Calculated properties

neutral Ga atom interacting with a neutral Ag atom in vacuum, lowest-energy electronic solution found, head-on encounter, energy as E_CM
functional: scalar-relativistic PBE0
remark: not checked against measurements
internuclear separation at closest approach for E = 1 eV: 1.889 Å
internuclear separation at closest approach for E = 3 eV: 1.780 Å
internuclear separation at closest approach for E = 10 eV: 1.585 Å
internuclear separation at closest approach for E = 30 eV: 1.364 Å
internuclear separation at closest approach for E = 100 eV: 1.107 Å
internuclear separation at closest approach for E = 300 eV: 0.866 Å